Calculated properties

| Formula | Symmetry | Method | Colour CIELAB (L*) | Colour CIELAB (a*) | Colour CIELAB (b*) | Colour CIELAB (C*) |
|---|---|---|---|---|---|---|
| monoclinic Y<sub>6</sub>As<sub>2</sub>Te<sub>3</sub>S | No. 12 | r²SCAN+rVV10 | 57 | 2 | 1 | 3 |
| rhombohedral Y<sub>2</sub>Ru<sub>2</sub>Zn<sub>15</sub> | No. 166 | DFT-r2SCAN | 84 | -1 | 7 | 7 |
| tetragonal ScPS | No. 129 | DFT-r2SCAN | 73 | 2 | 1 | 2 |
| hexagonal Mg<sub>3</sub>Ir<sub>3</sub>CuGa<sub>2</sub> | No. 189 | DFT-r2SCAN | 77 | 3 | 7 | 7 |
| tetragonal HfCuP<sub>2</sub> | No. 129 | DFT-r2SCAN | 76 | 2 | 3 | 4 |
| rhombohedral Mg<sub>3</sub>Ni<sub>2</sub> | No. 148 | DFT-r2SCAN | 80 | 6 | -3 | 7 |
| monoclinic Zn<sub>2</sub>Ga<sub>5</sub>Al<sub>5</sub> | No. 12 | DFT-r2SCAN | 94 | 0.00 | -1 | 1 |
| Y2NbRu5Si2 | P4/mbm | DFT-r2SCAN | 78 | -3 | 1 | 3 |
| Pd6Au5S | Immm | DFT-r2SCAN | 80 | 1 | 6 | 6 |
| orthorhombic PdCu<sub>2</sub>Ga<sub>3</sub> | No. 26 | DFT-r2SCAN | 83 | 1 | 0.00 | 1 |
| rhombohedral Zn<sub>3</sub>Al<sub>2</sub> | No. 166 | DFT-r2SCAN | 95 | -1 | -2 | 2 |
| trigonal Hf<sub>2</sub>Ni<sub>3</sub>AuAl<sub>2</sub> | No. 156 | DFT-r2SCAN | 71 | -4 | -4 | 5 |
| La2RuCuZn | P21/m | DFT-r2SCAN | 81 | -1 | 3 | 3 |
| orthorhombic CaAuInAl | No. 38 | DFT-r2SCAN | 80 | 2 | -3 | 4 |
| orthorhombic MgMnO<sub>4</sub> | No. 20 | r²SCAN+U | 51 | 5 | 6 | 8 |
| hexagonal SrMgPd | No. 189 | DFT-r2SCAN | 83 | 2 | 16 | 16 |
| NiPdZn2 | P4/mmm | DFT-r2SCAN | 81 | 0.00 | 4 | 4 |
| monoclinic BaCuZnP<sub>2</sub> | No. 12 | DFT-r2SCAN | 62 | 2 | -4 | 4 |
| monoclinic RhAu<sub>2</sub>In<sub>2</sub>Bi<sub>2</sub> | No. 12 | DFT-r2SCAN | 84 | -1 | 0.00 | 1 |
| cubic VFe<sub>4</sub>Pd | No. 216 | DFT-r2SCAN | 81 | 0.00 | 1 | 1 |
| tetragonal Zr<sub>4</sub>RuZn<sub>3</sub> | No. 123 | DFT-r2SCAN | 80 | -2 | 5 | 6 |
| Mn2GaAl | P4/mmm | DFT-r2SCAN | 74 | 2 | 1 | 2 |
| tetragonal Zr<sub>5</sub>Zn<sub>4</sub>Si<sub>4</sub> | No. 87 | DFT-r2SCAN | 75 | 1 | -3 | 3 |
| cubic CsNa<sub>2</sub>Ge<sub>17</sub> | No. 227 | DFT-r2SCAN | 69 | -4 | -8 | 9 |